Simulation summary

- SrIn2SnO6 (space group R-3): r2SCAN meta-GGA centroid of the Sr-projected phonon DOS 129 cm⁻¹, centroid of the In-projected phonon DOS 175 cm⁻¹, centroid of the Sn-projected phonon DOS 206 cm⁻¹, centroid of the O-projected phonon DOS 425 cm⁻¹
- SrVTeO6 (space group P312): r2SCAN meta-GGA centroid of the Sr-projected phonon DOS 120 cm⁻¹, centroid of the V-projected phonon DOS 314 cm⁻¹, centroid of the Te-projected phonon DOS 239 cm⁻¹, centroid of the O-projected phonon DOS 446 cm⁻¹
- Ca₃Fe₂Si₃O₁₂ (space group Ia-3d): r2SCAN+U centroid of the Ca-projected phonon DOS 234 cm⁻¹, centroid of the Fe-projected phonon DOS 254 cm⁻¹, centroid of the Si-projected phonon DOS 572 cm⁻¹, centroid of the O-projected phonon DOS 490 cm⁻¹
- skutterudite CeRu₄P₁₂: r2SCAN meta-GGA phonon band center 291 cm⁻¹, Debye temperature θD from the average phonon frequency 559 K, largest phonon band gap 18 cm⁻¹, energy of zero-point lattice vibrations 54.2 meV atom⁻¹, constant-volume specific heat (Cv, 298 K) 0.388 J/g·K
- Zr-Co-Sn compound ZrCoSn (space group P-62m): r2SCAN meta-GGA centroid of the Zr-projected phonon DOS 158 cm⁻¹, centroid of the Co-projected phonon DOS 183 cm⁻¹, centroid of the Sn-projected phonon DOS 150 cm⁻¹
- Ba-Bi compound Ba₃Bi₂ (space group P-3m1): r2SCAN+rVV10 centroid of the Ba-projected phonon DOS 69 cm⁻¹, centroid of the Bi-projected phonon DOS 63 cm⁻¹
- Ag₂MnGeS₄ (space group I-4): r2SCAN meta-GGA centroid of the Ag-projected phonon DOS 66 cm⁻¹, centroid of the Mn-projected phonon DOS 159 cm⁻¹, centroid of the Ge-projected phonon DOS 204 cm⁻¹, centroid of the S-projected phonon DOS 251 cm⁻¹
- potassium manganese niobium chloride (K₂MnNb₆Cl₁₈) (space group R-3): r2SCAN+U centroid of the K-projected phonon DOS 66 cm⁻¹, centroid of the Mn-projected phonon DOS 129 cm⁻¹, centroid of the Nb-projected phonon DOS 213 cm⁻¹, centroid of the Cl-projected phonon DOS 196 cm⁻¹
- lanthanum manganese aluminum sulfide (La₃MnAlS₇) (space group P6₃): r2SCAN meta-GGA centroid of the La-projected phonon DOS 104 cm⁻¹, centroid of the Mn-projected phonon DOS 142 cm⁻¹, centroid of the Al-projected phonon DOS 338 cm⁻¹, centroid of the S-projected phonon DOS 226 cm⁻¹
- marcasite NaO₂: r2SCAN meta-GGA centroid of the Na-projected phonon DOS 188 cm⁻¹, centroid of the O-projected phonon DOS 352 cm⁻¹
- bismuth sulfide (BiS₂) (space group C2/m): r2SCAN+rVV10 centroid of the Bi-projected phonon DOS 73 cm⁻¹, centroid of the S-projected phonon DOS 224 cm⁻¹
- titanium molybdenum aluminum carbide (TiMo₂AlC₂) (space group P6₃/mmc): r2SCAN meta-GGA centroid of the Ti-projected phonon DOS 305 cm⁻¹, centroid of the Mo-projected phonon DOS 201 cm⁻¹, centroid of the Al-projected phonon DOS 255 cm⁻¹, centroid of the C-projected phonon DOS 622 cm⁻¹
- sodium indium bromide (NaInBr₄) (space group P2₁2₁2₁): r2SCAN+rVV10 centroid of the Na-projected phonon DOS 114 cm⁻¹, centroid of the In-projected phonon DOS 131 cm⁻¹, centroid of the Br-projected phonon DOS 97 cm⁻¹
- zinc ruthenium oxide (ZnRuO₄) (space group P2/c): r2SCAN meta-GGA centroid of the Zn-projected phonon DOS 165 cm⁻¹, centroid of the Ru-projected phonon DOS 262 cm⁻¹, centroid of the O-projected phonon DOS 436 cm⁻¹
- LuOI (space group P4/nmm): r2SCAN+rVV10 centroid of the Lu-projected phonon DOS 127 cm⁻¹, centroid of the O-projected phonon DOS 457 cm⁻¹, centroid of the I-projected phonon DOS 82 cm⁻¹
- ZrNiP2 (space group P4/nmm): r2SCAN meta-GGA centroid of the Zr-projected phonon DOS 166 cm⁻¹, centroid of the Ni-projected phonon DOS 195 cm⁻¹, centroid of the P-projected phonon DOS 282 cm⁻¹
- dysprosium vanadium oxide (DyVO₃) (space group Pnma): r2SCAN+U centroid of the Dy-projected phonon DOS 133 cm⁻¹, centroid of the V-projected phonon DOS 313 cm⁻¹, centroid of the O-projected phonon DOS 439 cm⁻¹
- calcium yttrium rhodium oxide (Ca₃YRhO₆) (space group R-3c): r2SCAN meta-GGA centroid of the Ca-projected phonon DOS 204 cm⁻¹, centroid of the Y-projected phonon DOS 213 cm⁻¹, centroid of the Rh-projected phonon DOS 261 cm⁻¹, centroid of the O-projected phonon DOS 392 cm⁻¹
- FeAl₂Se₃S (space group P1): r2SCAN meta-GGA centroid of the Fe-projected phonon DOS 166 cm⁻¹, centroid of the Al-projected phonon DOS 314 cm⁻¹, centroid of the Se-projected phonon DOS 148 cm⁻¹, centroid of the S-projected phonon DOS 252 cm⁻¹
- manganese indium aluminum sulfide (MnIn₂AlS₆) (space group C2/c): r2SCAN meta-GGA centroid of the Mn-projected phonon DOS 183 cm⁻¹, centroid of the In-projected phonon DOS 123 cm⁻¹, centroid of the Al-projected phonon DOS 264 cm⁻¹, centroid of the S-projected phonon DOS 242 cm⁻¹
- HfTiS6 (space group Pm): r2SCAN+rVV10 centroid of the Hf-projected phonon DOS 136 cm⁻¹, centroid of the Ti-projected phonon DOS 248 cm⁻¹, centroid of the S-projected phonon DOS 258 cm⁻¹
- GePS (space group Pnna): r2SCAN+rVV10 centroid of the Ge-projected phonon DOS 200 cm⁻¹, centroid of the P-projected phonon DOS 291 cm⁻¹, centroid of the S-projected phonon DOS 250 cm⁻¹
- lithium chromium molybdenum oxide (LiCrMo₂O₈) (space group P-1): r2SCAN+U centroid of the Li-projected phonon DOS 293 cm⁻¹, centroid of the Cr-projected phonon DOS 314 cm⁻¹, centroid of the Mo-projected phonon DOS 290 cm⁻¹, centroid of the O-projected phonon DOS 451 cm⁻¹
- Zr-Ni-Al compound ZrNi₂Al₅ (space group I4/mmm): r2SCAN meta-GGA centroid of the Zr-projected phonon DOS 197 cm⁻¹, centroid of the Ni-projected phonon DOS 179 cm⁻¹, centroid of the Al-projected phonon DOS 281 cm⁻¹